First-principles data

According to r2SCAN, GaCu2SbS4 (#31) has a splitting of the top two valence bands of 0.00 eV.
At the r2SCAN level, AlW2TiC2 (#194) shows a color coordinate L* of 74, an a* (CIELAB colour) of 2, a color parameter b* of 2 and a C* of 3.
At the r2SCAN level, RhNi2Sb (#123) shows a mean net atomic charge of Ni from Bader analysis of -0.01 e, a mean net atomic charge of Rh from Bader analysis of -0.48 e and a mean net atomic charge of Sb from Bader analysis of 0.49 e.
According to r2SCAN, ThCr2Si2-type Ir2HoSi2 has an enthalpy of formation of -1.18 eV atom⁻¹.